{"formula": "2H-MoS2 (P63/mmc) with Ti on 2% of the Mo sites (3.7×10²⁰ cm⁻³)", "case": "bulk layered crystal, periodic array of neutral dopants, at the undoped r2SCAN+rVV10 lattice, no spin-orbit coupling", "xc": "LAK on r2SCAN+rVV10 geometries", "remark": "not checked against measurements; its carriers just fill a band of the ordered array, and might be free in a random alloy", "energy of the K conduction valley above the CBM, undoped host [eV]": 0.038, "change on doping in the energy of the conduction valley at K relative to the band edge [eV]": -0.001}
{"formula": "Sb-substituted 2H-MoS₂ (P63/mmc, 1% of S replaced, N_Sb = 3.7×10²⁰ cm⁻³)", "case": "periodically doped bulk layered solid, neutral dopants, cell held at the pristine r2SCAN+rVV10 size and shape, no spin-orbit interaction", "xc": "LAK on r2SCAN+rVV10 geometries", "remark": "not checked against measurements", "energy of the K conduction valley above the CBM, undoped host [eV]": 0.038, "change on doping in the energy of the conduction valley at K relative to the band edge [eV]": 0.019}
{"formula": "Zr-substituted 2H-MoS₂ (P63/mmc, 4.17% of Mo replaced, N_Zr = 7.7×10²⁰ cm⁻³)", "case": "periodically doped bulk layered solid, neutral dopants, cell held at the pristine r2SCAN+rVV10 size and shape, no spin-orbit interaction", "xc": "LAK on r2SCAN+rVV10 geometries", "remark": "not checked against measurements; its carriers just fill a band of the ordered array, and might be free in a random alloy", "energy of the K conduction valley above the CBM, undoped host [eV]": 0.039, "change on doping in the energy of the conduction valley at K relative to the band edge [eV]": 0.030}